{"formula": "TaSn3S6Se2", "sg": "Pm, No. 6", "case": "sheet, 2 layers", "xc": "r²SCAN", "remark": "doubtful", "work function [eV]": 5.42}
{"formula": "Ru4Ni", "sg": "Immm, No. 71", "case": "(110)-oriented surface, 8.6 Å film", "xc": "HSE06", "work function [eV]": 5.01}
{"formula": "In3Te", "sg": "Pnma, No. 62", "case": "(001)-oriented surface, 12.9 Å film", "xc": "PBEsol", "work function [eV]": 3.94}
{"formula": "HfTi3Cu2", "sg": "P4mm, No. 99", "case": "(110)-oriented surface, 4.2 Å film", "xc": "HSE06", "work function [eV]": 4.15}
{"formula": "Zr4NiCu", "sg": "I422, No. 97", "case": "(100)-oriented surface, 9.8 Å film", "xc": "LDA", "work function [eV]": 3.41}
{"formula": "Mg2AuAg", "sg": "Fm-3m, No. 225", "case": "(110)-oriented surface, 13.9 Å film", "xc": "TM", "work function [eV]": 4.12}
{"formula": "HfMn2P2", "sg": "I4/mmm, No. 139", "case": "(100)-oriented surface, 7.6 Å film", "xc": "LDA", "remark": "doubtful", "work function [eV]": 4.70}
{"formula": "YBiSe", "sg": "P4/nmm, No. 129", "case": "(100)-oriented surface, 10.6 Å film", "xc": "PBEsol", "work function [eV]": 4.59}